Computed values

When a neutral V_Br center in NbOBrI2 (C2) (relative to the pure elements, supercell of 30 atoms) is calculated with PBEsol (remark: doubtful: it includes the strain energy of another functional's geometry), the ΔEf is 2.51 eV.
We ran HSE06 on Ga3AlP3Sb (R3m) and found that its calculated largest Eg near the Fermi energy is 0.566 eV and its calculated E_LUMO − E_HOMO is 0.566 eV.
We ran SCAN+rVV10 on Sc2Pd2Sn (R-3m) and found that its N(E) within ~0.4 eV of EF is 0.299 states/eV per atom.
We ran rev-vdW-DF2 on the AuGaS2 (010) surface (Cc) (t_film = 4.2 Å) and found that its E_vac − E_CBM is 4.09 eV.